First-principles data

tetragonal Ca2TiGeO6 [P4/mmm] by r2SCAN meta-GGA -> volume 11 Å³/atom
rhombohedral ordered Rb0.375K0.625Cl [R-3m] by r2SCAN+rVV10 -> field gradient Vzz (Rb) 0.85 ×10²¹ V/m², field gradient's asymmetry (Rb) 0.98, quadrupole coupling size (Rb) 2.74 MHz, highest NQR line (Rb) 1.57 MHz
hexagonal Ni6CuSn [P-6m2] by r2SCAN meta-GGA -> log moment slope with log volume 1.96, hydrostatic bulk modulus 186 GPa
hexagonal ScCo6Sn6 [P6/mmm] by r2SCAN meta-GGA -> formation energy 0.0 eV/atom
LaMgCu2 [Pmmn] by r2SCAN meta-GGA -> states at the Fermi level 0.74 per eV per atom
monoclinic MgMn3(P2O7)2 [P2_1/c] by r2SCAN+U -> nearest neighbours (P–O) 1.50 Å, nearest neighbours (Mn–O) 2.09 Å, nearest neighbours (Mg–O) 2.12 Å
monoclinic KAcZnS3 [P2_1/m] by r2SCAN+rVV10 -> distance to the next valence band 0.00 eV
orthorhombic SrIn3Ga2 [Immm] by r2SCAN meta-GGA -> reflectance (450 nm) 69 %, reflectance (550 nm) 67 %, reflectance (633 nm) 65 %, reflectance (650 nm) 64 %
tetragonal Ta5Nb4V [P4/mmm] by r2SCAN meta-GGA -> volume 18 Å³/atom
triclinic CsScH2As2O8 [P-1] by r2SCAN shifted to the HSE06 gap -> refractive index at long wavelengths 1.68, electronic permittivity 2.81, refractive index at 589 nm 1.70, birefringence at long wavelengths 0.039, birefringence at 589 nm 0.041, Abbe number 53
orthorhombic Ca8Mg2Sn [Immm] by r2SCAN meta-GGA -> resistivity times mean free path along worst axis 43.4 ×10⁻¹⁶ Ω m²
triclinic C12H10I3N2Sb [P-1] by HSE06 hybrid DFT -> theoretical least direct gap 2.34 eV, theoretical band gap with spin-orbit coupling 2.17 eV, theoretical least direct gap with spin-orbit coupling 2.22 eV